DFT results

## amorphous SiO2 with 4.1 OH per nm², band of the rock of CH3 bonded to C (mixed with the C-C stretch of CH3 bonded to C; 2 modes per cell) at the reacting site before the step O-H* + O-Ru(EtCp)* → (O)2Ru* + EtCpH (earlier: Ru(EtCp)(dmpd) binds at O-H and loses dmpd as Hdmpd; dmpd = 2,4-dimethylpentadienyl), 1.5 nm² cell
r²SCAN+rVV10 results
remark: such values missed their lab check in r2SCAN+rVV10; one small patch, and a learned potential made the glass
ν̃_harm of the band's lowest-wavenumber component: 1076 cm-1
harmonic wavenumber of the highest mode in the band: 1090 cm-1